{"formula": "FeCuGe4", "sg": "Fmmm", "case": "Cr substituting for Fe, 1 in 4", "xc": "r²SCAN", "density of states within about 0.4 eV of the Fermi level [states/eV per atom]": 0.437}